First-principles data

* FeCoNi2Pt4 (I4/mmm): r²SCAN longitudinal speed of sound in a polycrystal 4.586 km/s, transverse speed of sound in a polycrystal 2.185 km/s, elastic Debye temperature 307.9 K
* ScInS2 (R-3m): TASK calculated band gap 1.1 eV
* Mo<sub>2</sub>TlO<sub>2</sub>Cl<sub>7</sub> (P-1, #2), neutral point defect Mo<sub>i</sub>, 24-atom supercell, referenced to the pure elements: TM (remark: doubtful: it includes the strain energy of another functional's geometry) formation energy 1.9 eV
* In2BiTe (Cmcm), (001) surface, 15.3 Å film: LDA (remark: doubtful: it includes the strain energy of another functional's geometry) surface energy 0.3 J/m2
* K4HgP2 (R-3m), (11-20) surface, 11.2 Å film: GGA-PBEsol calculated smallest direct gap 0.672 eV
* Sn<sub>2</sub>Ni<sub>2</sub>ScLa (C2/m, #12), neutral point defect V<sub>Ni</sub>, supercell of 24 atoms: HSE06 density of states within about 0.4 eV of the Fermi level 0.416 states/eV per atom
* RhNaRb<sub>2</sub>Cl<sub>6</sub>(10-10) (P-3m1, #164), 6.0 Å thick film: HSE06 mean distance to the nearest neighbour 2.590 Å, distance between the film's outermost nuclei 3.840 Å, shortest distance between two atoms 2.357 Å
* NaAgF2 (P63/mmc): GGA-PBEsol lattice constant a 3.224 Å, lattice constant c 11.69 Å
* RhIr<sub>2</sub>W (Amm2, #38), point defect Co<sub>Ir</sub> (site 2 of 3), on 1 of 16 sublattice sites: r²SCAN+SOC density of states within about 0.4 eV of the Fermi level 0.618 states/eV per atom
* BiSnRb (P6<sub>3</sub>mc, #186), point defect Ga<sub>Sn</sub>, on 1 of 8 sublattice sites: GGA-PBEsol (remark: doubtful) substitution energy 0.5 eV
* Sn<sub>2</sub>Pb<sub>8</sub>Se<sub>3</sub>S<sub>3</sub>Te<sub>4</sub> (Amm2, #38): MACE-MPA-0 (machine-learned potential) formation energy -0.4 eV/atom
* Au<sub>5</sub>Y<sub>3</sub> (P-62m, #189): r²SCAN volume 22 Å³/atom
* americium antimonide (AmSb) (R-3m, #166): LDA density of states within about 0.4 eV of the Fermi level 2.285 states/eV per atom, largest spin moment on one atom 6.141 μB
* AgYBaSSe<sub>2</sub> (Cmcm, #63), neutral point defect Y<sub>Ag</sub>, 36-atom supercell, referenced to the pure elements: r²SCAN formation energy -0.2 eV
* Al<sub>4</sub>Ga<sub>4</sub>AsPSb<sub>6</sub> (Cm, #8): r²SCAN density 4.639 g/cm³, mean distance to the nearest neighbour 2.564 Å, lattice constant a 29.00 Å, lattice constant b 4.246 Å, lattice constant c 7.352 Å, β of the conventional cell 104.7 °
* Au2Sn2Sb (Cmc21), (010) surface, 12.6 Å film: HSE06 work function 4.4 eV
* Zn<sub>3</sub>Hg<sub>2</sub>Se<sub>3</sub>Te<sub>2</sub> (Cm, #8): GGA-PBEsol (remark: without LO-TO splitting) highest zone-center phonon 210 cm-1
* Al<sub>3</sub>Ni<sub>2</sub>Ce (P6/mmm, #191), neutral point defect Ce<sub>Ni</sub>, 36-atom supercell, referenced to the pure elements: r²SCAN formation energy 3.3 eV
* Ge<sub>7</sub>Si<sub>4</sub>C (Cm, #8), neutral point defect Si<sub>Ge</sub> (site 5 of 7), 36-atom supercell, referenced to the pure elements: r²SCAN formation energy -0.1 eV
* TaBaO<sub>3</sub> (Pm-3m, #221): WC density of states within about 0.4 eV of the Fermi level 0.234 states/eV per atom
* Ti4CrGe3 (I4/mcm): PET-OMat-S (machine-learned potential) bulk modulus 142 GPa
* Mg4YAu5 (P4/mmm), Cd substituting for Mg (next to 8 Au and 6 Mg), 1 in 16: GGA-PBEsol density of states within about 0.4 eV of the Fermi level 0.381 states/eV per atom
* Ru<sub>4</sub>LaB<sub>4</sub> (P4<sub>2</sub>/n, #86): GGA-PBEsol density of states within about 0.4 eV of the Fermi level 0.526 states/eV per atom
* Ga<sub>4</sub>HgAs<sub>4</sub>S (R3m, #160): AM05 hole mass (harmonic mean over directions) 0.065 m_e